Computed values

With DFT (LDA), we obtain for Ba$_{3}$Pb$_{7}$Ge$_{2}$ (No. 12) (remark: doubtful: it includes the strain energy of another functional's geometry) a mixing enthalpy with respect to R-3m BaPb$_{3}$ and R-3m BaGe$_{3}$ of 24.86 meV per atom.
Calculations on BaPbGe2 (C2/m) with DFT (LDA) (remark: doubtful: it includes the strain energy of another functional's geometry) yield a mixing enthalpy with respect to R-3m BaPb$_{3}$ and R-3m BaGe$_{3}$ of 56.71 meV per atom.
With DFT-r2SCAN, we obtain for Ba$_{3}$Pb$_{2}$Ge$_{7}$ (No. 12) (remark: doubtful: the cell and its end members may not have kept one structure) a mixing enthalpy with respect to R-3m BaPb$_{3}$ and R-3m BaGe$_{3}$ of 73.02 meV per atom.